Simulation summary

We ran DFT (PBEsol) on the band of the C-C stretch of CH bonded to two C (mixed with the bend of CH bonded to two C; the highest in wavenumber of 4 such; 2 modes per cell) at the reacting site after the step O-H* + SiPh(OMe)3 → O-SiPh(OMe)2* + MeOH on (101)-oriented alpha-cristobalite SiO2 with 4.9 Q3 Si-OH surface sites per nm² (cell area 1.6 nm²) (remark: not checked against measurements; the product may have lower forms) and found that its surface-normal component of the infrared intensity per cell is 3.2 km/mol.
When the breaking of the silicon–silicon bond in SiH3-SiH3 (a molecular model of silicon) by the HF2⁻ ion in water (extra explicit waters: 3, etchant: 1 M, mechanism: associative) is calculated with ωB97M-V/SMD//B3LYP-D4 (remark: this method missed its lab check; no saddle was found, so a constrained structure stands in for it), the electronic energy change from the separated reactants to the second transition state, in which the Si–Si bond is cleaved is 46.3 kJ mol⁻¹.
When the reaction 1/2 IrAl(s) + Al(CH3)3(g) → 1/2 IrAl3(s) + 3/4 C(s) + 9/4 CH4(g) is calculated with rev-vdW-DF2 (remark: this method missed its lab check, putting depositions too far uphill), the ZPE-uncorrected reaction energy (electronic energies only) is -1.64 eV, the reaction free energy at 200 °C with each gas at 1 bar is -1.99 eV, the reaction free energy at 300 °C with each gas at 1 bar is -2.07 eV and the reaction free energy at 400 °C with each gas at 1 bar is -2.14 eV.
We ran HSE06 hybrid DFT on near-interfacial V_O in model 2 of an amorphous SiO2/InGaZnO4 bilayer, both layers amorphous (5.4 Å into the amorphous SiO2 from interface 1, total charge 0, reaction: Si-Si + a free H atom → Si• + H-Si, or a bridge of H) (remark: one path at one site in one model; the start was held apart, and is no minimum; not checked against measurements) and found that its reaction energy is -1.07 eV.
We ran ωB97M-V/SMD//B3LYP-D4 with 12 explicit outer waters on [MoOF3(OH)2]²⁻ dissolved in water (octahedral, spin multiplicity 2) and found that its sum of IAO charges on the outer-shell water molecules is -0.41 e.
We ran rev-vdW-DF2 on the reaction Ru(C6H6)* + O* → Ru(cyclo[CCHCHCHCHCH])* + OH* on Ru(10-15) (remark: this method puts whole depositions too far uphill) and found that its Δ_rE for separately adsorbed species is 0.42 eV.
We ran r2SCAN+rVV10 on MeOH adsorbed on a free monolayer of MoS2 (non-dissociative adsorption, θ = 0.72 nm⁻²) and found that its surface deformation energy is 0.00 eV, its adsorbate preparation energy is 0.00 eV, its adsorbate-surface interaction energy relative to the deformed fragments is -0.24 eV, its nonlocal vdW term of the adsorption energy is -0.14 eV, its ΔZPE_ads is 0.02 eV and its highest harmonic vibrational frequency of the adsorbate is 3807 cm^-1.
We ran rev-vdW-DF2 on CH3CN adsorbed on Ni(111) and found that its ΔE_ZPE upon adsorption is 0.02 eV, its net QTAIM charge on the adsorbate is -0.68 e, its ΔΦ upon adsorption (1 adsorbate per 0.85 nm²) is -0.61 eV and its highest harmonic wavenumber of the adsorbate is 3036 cm^-1.